formula	case	functional	WF [eV]
A15 IrMo₃ (111)	terminated by 3 Mo, with Ir beneath	r2SCAN	4.29